First-principles data

When Ag substituting for Pt in LaPtAs (P63/mmc) (1 in 8) is calculated with DFT-LDA, the average DOS within approximately ±0.4 eV of the Fermi level is 0.496 states/eV per atom. We ran r2SCAN meta-GGA on neutral Fᵢ in cubic SrCu₃O₄ (Pm3̄n) (cell size N_atoms = 32) and found that its average DOS within approximately ±0.4 eV of the Fermi level is 0.415 states/eV per atom. When Li_{In} (6-fold site) in trigonal Pd₂In₃ (P3̄m1) (site fraction 1/18) is calculated with HSEsol (remark: doubtful), the average DOS within approximately ±0.4 eV of the Fermi level is 0.232 states/eV per atom. We ran r2SCAN+SOC on Cu_{Ag} in orthorhombic CaAg₂In₅ (Immm) (site fraction 1/6) and found that its average DOS within approximately ±0.4 eV of the Fermi level is 0.294 states/eV per atom. We ran HSE06 hybrid DFT on Ni_{Au} in tetragonal BaMg₂Au₂ (I4/mmm) (site fraction 1/10) and found that its average DOS within approximately ±0.4 eV of the Fermi level is 0.440 states/eV per atom. We ran rev-vdW-DF2 on tetragonal RuIr₆Ga (P4/mmm) and found that its average DOS within approximately ±0.4 eV of the Fermi level is 0.713 states/eV per atom. When trigonal Nb₁₂Ga₆BC₅ (P3̄1m) is calculated with optB86b-vdW, the average DOS within approximately ±0.4 eV of the Fermi level is 0.404 states/eV per atom. We ran r2SCAN meta-GGA on trigonal NiAuSnSb (P3m1) and found that its average DOS within approximately ±0.4 eV of the Fermi level is 0.420 states/eV per atom. We ran r2SCAN+D3(BJ) on P_{S} (site 3 of 6) in trigonal TiSn₃S₆Te₂ (P3m1) (site fraction 1/24) and found that its average DOS within approximately ±0.4 eV of the Fermi level is 0.191 states/eV per atom. When trigonal Ba₃Au₂Zn₂P₄ (P3̄m1) is calculated with HSE06 hybrid DFT, the average DOS within approximately ±0.4 eV of the Fermi level is 0.096 states/eV per atom. When a vanadium-for-titanium substitution in tetragonal ZrTiFe₂ (P4/mmm) (site fraction 1/8) is calculated with DFT (PBEsol), the average DOS within approximately ±0.4 eV of the Fermi level is 0.773 states/eV per atom. We ran r2SCAN meta-GGA on tetragonal MoPd₄ (I4/m) and found that its average DOS within approximately ±0.4 eV of the Fermi level is 0.743 states/eV per atom.